CH3 adsorbed on Al/Rh-terminated RhAl(110) precovered with 7.9 CH3 per nm² (1.01 nm² cell) was studied in r²SCAN+rVV10//rev-vdW-DF2 (remark: the same calculation in rev-vdW-DF2 missed its lab check on clean surfaces), where its adsorption energy (negative if bound) equals -1.11 eV and its change in adsorption energy from the clean surface (positive if weaker) equals 0.80 eV.
1,3-dimethylimidazol-2-ylidene adsorbed on bare Cu(111) (coverage 1.14 per nm², intact) was studied in vdW-DF2 (remark: the same calculation in r2SCAN+rVV10 missed its lab check), where its adsorption energy (negative if bound) equals -1.13 eV.
Within rev-vdW-DF2//r²SCAN+rVV10, CF3 adsorbed on amorphous HfO2 with 6.7 OH per nm² (coverage 0.84 per nm², intact) (remark: not checked against measurements; one small patch, and a learned potential made the glass) is found to have an adsorption energy (negative if bound) of -0.42 eV.
dicobalt hexacarbonyl tert-butylacetylene adsorbed on Mo(110), with half a layer of O in threefold hollows (2×1) (0.55 intact molecules per nm²) was studied in r²SCAN+rVV10 (remark: not checked against measurements; at best metastable, as a reacted form is lower in r2SCAN+rVV10), where its adsorption energy (negative if bound) equals -1.69 eV.
Within r²SCAN+rVV10, NH₃/NiAl(110), clean surface (1.08 intact molecules per nm²) (remark: this method missed its lab check) is found to have an adsorption energy (negative if bound) of -0.97 eV.
dmbd adsorbed on Ru(10-11) (dmbd: 2,3-dimethylbutadiene) was studied in optB88-vdW//rev-vdW-DF2 (remark: the same calculation in rev-vdW-DF2 missed its lab check), where its adsorption energy (negative if bound) equals -2.61 eV and its formation energy (against CH4(g) and H2(g)) equals 3.14 eV.
Within RPBE//rev-vdW-DF2, atomic Br adsorbed on Al-terminated Al3Ti(110) (remark: the same calculation in rev-vdW-DF2 missed its lab check) is found to have an adsorption energy (negative if bound) of -2.84 eV and a formation energy (against HBr(g) and H2(g)) of -1.24 eV.
Within RPA+rSE@PBEsol//r²SCAN+rVV10, aniline adsorbed on bare α-Al2O3(0001) (0.73 intact molecules per nm²) is found to have an adsorption energy (negative if bound) of -2.17 eV.
Within RPBE//rev-vdW-DF2, AlH2(acac) adsorbed on Ir(111) (acac: acetylacetonate) (remark: the same calculation in rev-vdW-DF2 missed its lab check; a bond is so stretched that an adsorbate may be little more than its pieces) is found to have an adsorption energy (negative if bound) of -2.73 eV and a formation energy (against Al(s), CH4(g), H2O(g) and H2(g)) of 2.45 eV.
Within HSE06-D3//r²SCAN+rVV10, GaMe3 adsorbed on hydroxylated rutile SnO2(110), with 4.7 terminal OH and 4.7 bridging OH per nm² (0.78 intact molecules per nm²) (remark: not checked against measurements; depends on the slab's thickness) is found to have an adsorption energy (negative if bound) of -0.89 eV.
CF₄ on AlN(0001) with the top Al atoms 75% NH₂- and 25% NH₃-covered (1.00 intact molecules per nm²) was studied in r²SCAN+rVV10 (remark: not checked against measurements; the slab has an unscreened polarization field), where its adsorption energy (negative if bound) equals -0.22 eV.
Within RPBE//rev-vdW-DF2, adsorbed SiH₃N(CH₃)₂ on Si-terminated C54-TiSi₂(111) (remark: the same calculation in rev-vdW-DF2 missed its lab check; some starts fell apart, so it may be short-lived) is found to have an adsorption energy (negative if bound) of -0.02 eV and a formation energy (against CH4(g), NH3(g), SiH4(g) and H2(g)) of 2.11 eV.